Computed values

Ba3LaS4 (Cmmm) was studied in r2SCAN+rVV10, where its 5p orbital population per Ba atom (occupied states) equals 6.0, its DOS-weighted average of E − E_F over occupied Ba 5p states equals -14.16 eV, its 5d orbital population per La atom (occupied states) equals 2.0, its 4f orbital population per La atom (occupied states) equals 0.2, its DOS-weighted average of E − E_F over occupied La 4f states equals -3.35 eV and its 3p orbital population per S atom (occupied states) equals 5.2.
Within r2SCAN+rVV10, Ga2AlTe3 (C2/m) is found to have a 5p orbital population per Te atom (occupied states) of 4.2 and a barycentre of the filled part of the Te 5p band referenced to the valence band edge E_v of -2.77 eV.
Bi4GeS7 (P-3m1) was studied in r2SCAN+rVV10, where its 6s orbital population per Bi atom (occupied states) equals 2.0, its barycentre of the filled part of the Bi 6s band referenced to the valence band edge E_v equals -10.18 eV, its 6p orbital population per Bi atom (occupied states) equals 2.2, its 4s orbital population per Ge atom (occupied states) equals 1.9, its barycentre of the filled part of the Ge 4s band referenced to the valence band edge E_v equals -6.35 eV and its 4p orbital population per Ge atom (occupied states) equals 1.8.
BaIr (P63/mmc) was studied in r2SCAN, where its 5p orbital population per Ba atom (occupied states) equals 6.0, its DOS-weighted average of E − E_F over occupied Ba 5p states equals -13.51 eV, its 5d orbital population per Ir atom (occupied states) equals 8.3 and its DOS-weighted average of E − E_F over occupied Ir 5d states equals -2.26 eV.
Sc6ZrIn (P4/mmm) was studied in r2SCAN, where its 5p orbital population per In atom (occupied states) equals 2.9 and its DOS-weighted average of E − E_F over occupied In 5p states equals -1.87 eV.
Within r2SCAN, BaSrSnO4 (Cmcm) is found to have a 5p orbital population per Ba atom (occupied states) of 5.9, a barycentre of the filled part of the Ba 5p band referenced to the valence band edge E_v of -10.25 eV, a 5s orbital population per Sn atom (occupied states) of 0.6, a barycentre of the filled part of the Sn 5s band referenced to the valence band edge E_v of -6.22 eV, a 5p orbital population per Sn atom (occupied states) of 0.9 and a barycentre of the filled part of the Sn 5p band referenced to the valence band edge E_v of -3.51 eV.
Mg6In5Al (Immm) was studied in r2SCAN, where its 5s orbital population per In atom (occupied states) equals 1.4, its DOS-weighted average of E − E_F over occupied In 5s states equals -5.49 eV, its 5p orbital population per In atom (occupied states) equals 2.8, its DOS-weighted average of E − E_F over occupied In 5p states equals -3.05 eV, its 3p orbital population per Al atom (occupied states) equals 2.7 and its DOS-weighted average of E − E_F over occupied Al 3p states equals -3.00 eV.
Pb2ZnSi2O7 (P-42_1m) was studied in r2SCAN, where its 3p orbital population per Si atom (occupied states) equals 0.9, its barycentre of the filled part of the Si 3p band referenced to the valence band edge E_v equals -4.57 eV, its 2p orbital population per O atom (occupied states) equals 5.1 and its barycentre of the filled part of the O 2p band referenced to the valence band edge E_v equals -2.87 eV.
Ac2O2(CN2) (P-3m1) was studied in r2SCAN, where its 6d orbital population per Ac atom (occupied states) equals 1.1, its barycentre of the filled part of the Ac 6d band referenced to the valence band edge E_v equals -2.18 eV, its 5f orbital population per Ac atom (occupied states) equals 0.4, its barycentre of the filled part of the Ac 5f band referenced to the valence band edge E_v equals -1.64 eV, its 2p orbital population per C atom (occupied states) equals 1.9 and its barycentre of the filled part of the C 2p band referenced to the valence band edge E_v equals -4.38 eV.
Within r2SCAN, YScGa (P-62m) is found to have a 4p orbital population per Ga atom (occupied states) of 2.8 and a DOS-weighted average of E − E_F over occupied Ga 4p states of -1.42 eV.
Within r2SCAN+U, Cs2RbWF6 (Fm-3m) is found to have a 2p orbital population per F atom (occupied states) of 5.7 and a barycentre of the filled part of the F 2p band referenced to the valence band edge E_v of -4.86 eV.
Within r2SCAN+rVV10, Cs5AgBr4 (I4/mmm) is found to have a 5p orbital population per Cs atom (occupied states) of 6.0, a barycentre of the filled part of the Cs 5p band referenced to the valence band edge E_v of -8.83 eV, a 4d orbital population per Ag atom (occupied states) of 10, a barycentre of the filled part of the Ag 4d band referenced to the valence band edge E_v of -3.13 eV, a 4p orbital population per Br atom (occupied states) of 5.8 and a barycentre of the filled part of the Br 4p band referenced to the valence band edge E_v of -2.82 eV.